Computed values

monoclinic hafnium oxide in No. 14, Zr-W pair (Zr_{Hf}–W_{Hf}), charge +1, spin 1/2, about C1 symmetry, nucleus: Hf with 7 O at 2.04 to 2.23 Å, 3.42 Å from the atom with the most spin by PBEsol on HSE06 geometries (remark: hardly checked against measurements for such a metal; the isotropic part lacks core polarization) → isotropic ¹⁷⁷Hf hyperfine coupling a 30.6 MHz, axial ¹⁷⁷Hf hyperfine coupling b (A∥ = a + 2b) 1.14 MHz